| compound | symmetry | theory | theoretical band gap [eV] |
|---|---|---|---|
| PSnTe3 | P21/c, monoclinic | HSE06@PBE | 0.97 |